Computed values

compound	symmetry	system	functional	remark	result
the reaction Hf(NH3)Cl3* → Hf(NH2)Cl3* + H* on Hf/N-terminated HfN(100)	-	-	optB88-vdW//rev-vdW-DF2	this method puts whole depositions too far uphill	reaction energy with each species adsorbed separately -1.81 eV
hydroxylated wurtzite ZnO(0001) (5.6 bridging OH/nm²)	-	surface Zn atom (bonded to 4 O, and to I of the adsorbate; 1.1 Å below the adsorbate-free surface's top heavy atom) beside the adsorbed product of the step O-H* + SnI4 → O-SnI3* + HI, at a coverage of 0.92/nm²	PBEsol ΔSCF on r²SCAN+rVV10 geometries	its lab check passed, but had no case like this; the slab has an unscreened polarization field; the slab's own field lowers the top's lines by roughly 0.2 eV against the substrate's; the product may have lower forms	ΔBE(Zn 2p3/2) vs. the substrate peak 0.30 eV
the gas-phase dissociative ionization e⁻ + Mo(C2Me2)(CO)5 → Mo(CO)5 + MeC≡CMe⁺ + 2 e⁻	-	C2Me2: 2-butyne	ωB97M-V//ωB97X-D3(BJ)	not checked against measurements	thermochemical threshold at 0 K 10.31 eV
gaseous MoMe3	-	name: trimethylmolybdenum	binary-encounter-Bethe (BEB) theory on G0W0 levels//ωB97X-D3(BJ)	not checked against measurements	total electron-impact ionization cross section at 50 eV 16.7 Å²; total electron-impact ionization cross section at 70 eV 17.2 Å²; total electron-impact ionization cross section at 100 eV 16.4 Å²; total electron-impact ionization cross section at 200 eV 12.7 Å²; total electron-impact ionization cross section at 500 eV 7.33 Å²; total electron-impact ionization cross section at 1000 eV 4.41 Å²
reaction Rh(acac)(cod)* → Rh(CH3C(O)CHC(CH2)O)(cod)* + H* on Rh(111) precovered with 5.1 O per nm²	-	1.57 nm² cell, acac: acetylacetonate, cod: 1,5-cyclooctadiene	harmonic transition-state theory on optB88-vdW//rev-vdW-DF2	the same calculation in rev-vdW-DF2 missed its lab check on clean surfaces' barriers; any barrier to entering the layer is left out; may be too fast, as any rise to the separated fragments isn't counted	log10 of the probability of reaction per impinging gas molecule at 300 °C, provided the layer does not block it 0.0
amorphous HfO2 with 6.7 OH per nm²	-	reaction O-H* + ZnEt2 → O-ZnEt* + C2H6 (first ligand exchange), 1.19 nm² cell	r²SCAN+rVV10	one patch of a glass that a learned potential made	change in activation energy on including ZPE, with the adsorbed state as the initial state -0.10 eV; ΔZPE of the transition state relative to the separated reactants -0.08 eV; ZPE(adsorbed state before reaction) − ZPE(separated reactants) 0.03 eV; zero-point vibrational energy (ZPVE) correction to the reaction energy between separated reactants and separated products 0.03 eV
amorphous In-Ga oxide (In:Ga = 1:5)	-	O atom (bonded to 2 In and 1 Ga; 2.77 Å from the defect) at an O vacancy holding two H (charge 0; as two H on metals; the missing O was bonded to 3 Ga; nearest metals Ga at 2.0 Å, Ga at 2.1 Å, Ga at 2.5 Å, Ga at 3.4 Å and In at 3.5 Å)	HSE06 on r²SCAN geometries	such values missed their lab check; a learned potential made the glass; the sign means little, as η is near 1	C_Q(¹⁷O) 5.14 MHz
HZO	P-1	Cd dopant on a Hf site, alloy with ordered site occupancies	DD-RSH-CAM	this charge state isn't settled	shortest Cd–O separation, defect charge -2 2.17 angstrom; cadmium displacement from the lattice site in the -2 charge state 0.08 angstrom
pseudomorphic Al0.25Ga0.75N/GaN(0001)	-	Ga atom (bonded to 3 N at 1.86 to 1.87 Å; 2.4 Å from the defect's centre; 6.0 Å into the GaN from the interface at the Ga face (0001) of GaN) at an N vacancy (charge +3; 6.2 Å into the GaN from the interface at the N face (000-1) of GaN) in a stack	r²SCAN ΔSCF on HSE06 geometries	atoms' shifts narrowly missed their lab check; one small model of the interface; the alloy is an ordered stand-in; a final state kept from drawing electrons into an empty level	Ga 2p binding energy shift referenced to the average in the interior of defect-free GaN 1.80 eV
H at an interstitial site in amorphous In-Ga-Zn oxide (In:Ga:Zn = 2:1:2 at. ratio)	-	S1 (161-atom structural model)	r²SCAN + transition-state theory	a learned potential made the glass; the activation energy is too high, to judge by measurements	lg(D_0 / cm² s⁻¹), charge state +1, Arrhenius fit over 100–400 °C -0.4
Pt at the Mo(110)/β-Si3N4(0001) coincidence interface	-	Γ = 1/1.05 atoms/nm², 15:2 interface supercell, twisted by 19.5°, Si3N4 lattice strained 3.6% and 1.5%	DFT (r2SCAN)	this method missed its lab check; an idealized interface, with no sites tried inside the Si3N4; the fracture surfaces are metastable; the parted face has a broken bond, near which the guest sits; includes a transfer of charge that parted faces wouldn't have	Rice-Wang change in cleavage work per impurity atom (negative when embrittling), impurity left on the Si3N4 side of the cleaved interface 1.18 eV; solute-induced change in the work of separation per unit area, with the solute left on the Si3N4 fracture surface 0.18 J m⁻²
polar Pca2₁ phase of ZrO2 with 6.25 cat.% Ge and 6.25 cat.% Sn	-	σ = 0, Zr28Ge2Sn2O64 SQS (one configuration), monodomain, direction 1 = longest axis, direction 3 = +P defined from the fluorite structure	DFT (LDA)	not checked against measurements	elastic constant C11 313 GPa; elastic constant C22 376 GPa; elastic constant C33 378 GPa; elastic constant C23 133 GPa; elastic constant C13 103 GPa; elastic constant C12 129 GPa
HI* dissociation to H* + I* on I-precovered (5.2 nm⁻²) Si-terminated NbSi2(10-12)	-	slab cell with a surface area of 1.53 nm²	harmonic transition-state theory on r²SCAN+rVV10//rev-vdW-DF2	the same calculation in rev-vdW-DF2 missed its lab check on clean surfaces' barriers; the surface itself rearranges; any barrier to entering the layer is left out; the saddle is mainly another motion than the bond's breaking	log10 of the probability of reaction per impinging gas molecule at 300 °C, provided the layer does not block it -0.1
one F atom on free-standing monolayer h-BN with a 21.8° tilt boundary of pentagons and heptagons, with N-N bonds	-	the relaxed defect's two sides differ, and one is called the upper, where it lands from above	RPBE-D3(0) on r²SCAN+rVV10 geometries	-	net spin magnetisation 1 μ_B
Se-doped cubic BN (F-43m) with 3.12% of the N sites substituted (2.7×10²¹ cm⁻³)	-	neutral dopants arranged periodically, fixed undoped r2SCAN cell, without spin-orbit interaction	DFT (r2SCAN)	not checked against measurements	ratio of free-electron concentration to dopant concentration 1
Fe₁ on H-passivated diamond(111) (one H per top C atom)	-	-	transition-state theory on PBEsol	the same calculation in r2SCAN+rVV10 missed its lab check on barriers; the prefactor is assumed, and may be tenfold off; only a scale, as the barrier is under 3 kT	jump rate per path along the easiest diffusion direction at 25 °C 3.9e+12 s⁻¹; jump rate per path along the easiest diffusion direction at 100 °C 5.4e+12 s⁻¹; jump rate per path along the easiest diffusion direction at 250 °C 8.4e+12 s⁻¹; jump rate per path along the easiest diffusion direction at 400 °C 1.1e+13 s⁻¹